Calculated properties

Task: estimate the MACE-MPA-0 (machine-learned potential) result for NiAu4 (space group #87).
Answer: highest zone-centre vibration of the computed cell 146.7 cm⁻¹

Q: What does DFT (r2SCAN) give for CdHg3Te4 (space group I-42m)?
A: The highest zone-centre vibration of the computed cell is 146.5 cm⁻¹.

Q: What does hybrid DFT (HSE06) give for RbCdYCl6 (space group #149)?
A: The highest zone-centre vibration of the computed cell is 256.8 cm⁻¹.

Q: What does hybrid DFT (HSE06) give for Rb2PdCl3Br (space group #38)?
A: The highest zone-centre vibration of the computed cell is 321.7 cm⁻¹.

Q: What does DFT (r2SCAN) give for Na2NiPd2Se4 (space group Fmmm)?
A: The highest zone-centre vibration of the computed cell is 298.6 cm⁻¹ and the energy of mixing from Na2Pd3Se4 and Na2Ni3Se4 in the Fmmm structure is -1.289 meV/atom.

Q: What does DFT-PBEsol give for In3AlAs3P (space group Pmm2)?
A: The highest zone-centre vibration of the computed cell is 372.4 cm⁻¹ and the energy of mixing from In3AlP4 and In3AlAs4 in the Pmm2 structure is 2.885 meV/atom.

Task: estimate the DFT (LDA) result for stannite Zn2CuInS4 (space group #121).
Answer: highest zone-centre vibration of the computed cell 346.3 cm⁻¹

Q: What does rev-vdW-DF2 give for ZnInGaTe4 (space group I-4)?
A: The highest zone-centre vibration of the computed cell is 177.5 cm⁻¹.

Task: estimate the SevenNet-l3i5 (machine-learned potential) result for VRuCo2 (space group #123).
Answer: highest zone-centre vibration of the computed cell 298.4 cm⁻¹